[r²SCAN] Pt3Sr2O8 (space group R-3m, No. 166), (0001) surface, top layer Sr, then 3 O: shift of the outer Sr atoms toward the vacuum, relative to the slab midplane = -0.34 Å
[r²SCAN] YRh4B4 (space group P42/nmc), (001) surface, ending in half a plane of Y over Rh2B2: shift of the outer Y atoms toward the vacuum, relative to the slab midplane = -0.26 Å